Task: estimate the r2SCAN+SOC result for the point defect Ge_Ga in LaRhPdGa2 (I-4m2, No. 119) (1 out of 10).
Answer: density of states within about 0.4 eV of the Fermi level 0.594 states/eV per atom

Q: What does PBEsol give for the point defect Pt_Si in Cr3Si-type Mo3Si (1 out of 8)?
A: The density of states within about 0.4 eV of the Fermi level is 0.502 states/eV per atom.

Task: estimate the HSE06 result for a neutral Ag vacancy (next to 2 Ag, 5 Al and 5 Zn) in Ag3Zn4Al4 (P-1) (33-atom cell).
Answer: density of states within about 0.4 eV of the Fermi level 0.272 states/eV per atom

Task: estimate the PBEsol result for SrPdRhGe2 (P4/nmm, No. 129).
Answer: density of states within about 0.4 eV of the Fermi level 0.440 states/eV per atom